First-principles data

Q: What does B3LYP-D4/C-PCM give for the Ge(OH)<sub>3</sub>–OGeH<sub>3</sub> molecule in water (reactant, before attack at the bond written as a dash)?
A: The interatomic distance r(Ge-O) for the bond to the departing group is 1.753 Å.